Simulation summary

Compound & System & Theory & Remark & Result \\
\hline
amorphous Ga-Zn oxide (Ga:Zn = 2:1) & O atom (bonded to 2 Ga and 1 Zn; 2.59 Å from the defect) at interstitial H (charge -1; as H on metal; nearest metals Ga at 1.6 Å, Ga at 1.9 Å, Ga at 2.6 Å, Zn at 2.7 Å and Zn at 3.2 Å) & LAK on r2SCAN geometries & such values missed their lab check; a learned potential made the glass; usually not the lowest form at this charge & C_Q (e²qQ/h) of ¹⁷O 5.05 MHz \\
amorphous In-Ga-Zn-O (In:Ga:Zn = 2:1:1) & O atom (bonded to 3 In and 1 Zn; 3.37 Å from the defect) at interstitial H (charge -1; as H on metal; nearest metals In at 1.7 Å, Zn at 2.3 Å, Ga at 3.0 Å, In at 3.4 Å and In at 3.4 Å) & DFT (r2SCAN) & such values missed their lab check; a learned potential made the glass; usually not the lowest form at this charge & C_Q (e²qQ/h) of ¹⁷O 3.29 MHz; electric-field-gradient (EFG) asymmetry η 0.28 \\
amorphous In-Zn mixed oxide with a molar In-to-Zn ratio of 1:3 & O atom (bonded to 1 In and 3 Zn at 1.90 to 2.22 Å), undefected host, quenched structure no. 2 & DFT (r2SCAN) & such values missed their lab check; a learned potential made the glass & C_Q (e²qQ/h) of ¹⁷O 3.33 MHz; electric-field-gradient (EFG) asymmetry η 0.61 \\
amorphous In-Ga-Zn-O (In:Ga:Zn = 3:1:1) & O atom (bonded to 3 In and 1 Zn at 2.04 to 2.28 Å), undefected host, quenched structure no. 4 & LAK on r2SCAN geometries & such values missed their lab check; a learned potential made the glass & C_Q (e²qQ/h) of ¹⁷O 2.45 MHz \\
amorphous InGaZnO4 of low density (5.24 g/cm³) & O atom (bonded to 3 Ga; 3.21 Å from the defect) at an O vacancy (charge 0; the missing O was bonded to 1 In, 1 Ga and 1 Zn; nearest metals Ga at 1.5 Å, In at 1.9 Å, Zn at 3.0 Å, Zn at 3.4 Å and Zn at 3.7 Å) & LAK on r2SCAN geometries & such values missed their lab check; a learned potential made the glass & C_Q (e²qQ/h) of ¹⁷O 4.20 MHz \\
amorphous Ga-Zn mixed oxide with a molar Ga-to-Zn ratio of 1:2 & O atom (bonded to 1 Ga and 2 Zn; to 1 Ga and 3 Zn without the defect; 3.97 Å from the defect) at an O vacancy holding two H (charge 0; as two H on metals; the missing O was bonded to 2 Ga and 1 Zn; nearest metals Ga at 1.8 Å, Zn at 2.0 Å, Zn at 2.5 Å, Zn at 2.6 Å and Zn at 3.5 Å) & DFT (r2SCAN) & such values missed their lab check; a learned potential made the glass; includes a lasting rearrangement of the glass & C_Q (e²qQ/h) of ¹⁷O 4.46 MHz; electric-field-gradient (EFG) asymmetry η 0.88 \\
amorphous In-Ga-Zn-O (In:Ga:Zn = 2:2:1) & O atom (bonded to 3 In and 1 Ga; 2.48 Å from the defect) at interstitial H (charge -1; as H on metal; nearest metals In at 1.8 Å, In at 2.0 Å, Ga at 2.8 Å, In at 3.1 Å and Zn at 3.2 Å) & HSE06 on r2SCAN geometries & such values missed their lab check; a learned potential made the glass; usually not the lowest form at this charge & C_Q (e²qQ/h) of ¹⁷O -2.88 MHz \\
amorphous In-Ga-Zn oxide (In:Ga:Zn = 1:3:6) & O atom (bonded to 2 Ga and 2 Zn; to 2 Ga and 1 Zn without the defect; 3.43 Å from the defect) at an O vacancy (charge +2; the missing O was bonded to 1 Ga and 3 Zn; nearest metals Zn at 2.0 Å, Zn at 2.5 Å, Zn at 2.7 Å, Ga at 2.8 Å and Ga at 3.1 Å) & LAK on r2SCAN geometries & such values missed their lab check; a learned potential made the glass; includes a lasting rearrangement of the glass & C_Q (e²qQ/h) of ¹⁷O 3.46 MHz \\